Simulation summary

At the HSE06 level, a (101) slab of PdZnIn4 (P4/mmm) (d_slab = 3.7 Å) (remark: doubtful) shows a density of states N(E) averaged over approximately E_F ± 0.2 eV of 0.358 states/eV per atom.